DFT results

Mn2Pd4GaSn (space group R-3m) | r²SCAN | gallium 4p occupation number per atom 2.5 | centre of gravity of the occupied Ga 4p states with respect to the Fermi energy -3.66 eV | tin 5s occupation number per atom 1.4 | centre of gravity of the occupied Sn 5s states with respect to the Fermi energy -8.38 eV | tin 5p occupation number per atom 3.1 | centre of gravity of the occupied Sn 5p states with respect to the Fermi energy -3.80 eV